DFT results

Pt on the Te site (site 3 of 5) in Ga<sub>7</sub>Te<sub>10</sub> (No. 155) (1 out of 20) was studied in PBEsol, where its substitution energy E<sub>sub</sub> equals 0.92 eV.